We ran hybrid DFT (HSE06) on hexagonal lanthanum nitride (space group P63/mmc) (remark: doubtful: it includes the strain energy of another functional's geometry) and found that its energy of formation is -1.41 eV/atom. When LaN (NaCl type, Fm-3m) is measured, the formation enthalpy is -72 kcal/mol.
When Ni2GaAl (space group Fm-3m) is calculated with DFT-PBEsol, the energy of formation is -0.55 eV/atom.
When Cs2PbClI5 (space group I4mm) is calculated with DFT (LDA), the energy of formation is -1.29 eV/atom.
When rhombohedral SrPd4O8 (space group R-3m) is calculated with r2SCAN+rVV10, the energy of formation is -0.85 eV/atom.
We ran optPBE-vdW on Ti4RuPd (space group P4/mmm) and found that its energy of formation is -0.49 eV/atom.
When orthorhombic MgYNO (space group Pmc21) is calculated with BEEF-vdW, the energy of formation is -2.12 eV/atom.
When tetragonal Ru3CuAl4 (space group P4/mmm) is calculated with r2SCAN+SOC, the energy of formation is -0.67 eV/atom.
When orthorhombic Cu2In4SbPS4 (space group C222) is calculated with DFT-PBEsol, the energy of formation is -0.33 eV/atom.
We ran optPBE-vdW on tetragonal Mo2PtNi (space group I4/mmm) and found that its energy of formation is -0.14 eV/atom.
We ran hybrid DFT (HSE06) on rhombohedral InB3N3P (space group R3m) and found that its energy of formation is -0.12 eV/atom.
When TiNb2Cr (space group P4/mmm) is calculated with DFT (r2SCAN), the energy of formation is 0.13 eV/atom.
We ran DFT (r2SCAN) on tetragonal Cd3Zn2Sn (space group P4/mmm) and found that its energy of formation is 0.14 eV/atom.
We ran DFT (r2SCAN) on cubic ordered Mg0.5Cd0.5Cu (space group Fm-3m) and found that its energy of formation is -0.03 eV/atom.
When tetragonal Sc2HfPd (space group P4/mmm) is calculated with MS2 (remark: doubtful: it includes the strain energy of another functional's geometry), the energy of formation is -0.39 eV/atom.
When Ca2NF (space group R-3m) is calculated with DFT (r2SCAN), the energy of formation is -2.26 eV/atom.
We ran WC on tetragonal BaZn2AgSi (space group I4mm) and found that its energy of formation is -0.27 eV/atom.
When triclinic Cu2HgBr2ClI (space group P1) is calculated with DFT-PBEsol, the energy of formation is -0.46 eV/atom.
When HfTiRuZn (space group I4/mmm) is calculated with DFT-PBEsol, the energy of formation is -0.44 eV/atom.
When tetragonal MgTiCu4In2 (space group P4/mmm) is calculated with SCAN, the energy of formation is -0.17 eV/atom.
When tetragonal ordered BaGa0.5Al3.5 (space group P-4m2) is calculated with DFT (r2SCAN), the energy of formation is -0.31 eV/atom.
We ran r2SCAN+D3(BJ) on monoclinic WRe2S5Te (space group Cm) and found that its energy of formation is -0.51 eV/atom.
We ran DFT (r2SCAN) on tetragonal Au2HgPbTe4 (space group I-42m) and found that its energy of formation is -0.10 eV/atom.
We ran DFT (r2SCAN) on rhombohedral Ti2Ru3P2 (space group R3m) and found that its energy of formation is -0.80 eV/atom.
We ran rMS-RPBEl on tetragonal LaAgSi (space group I41md) and found that its energy of formation is -0.53 eV/atom.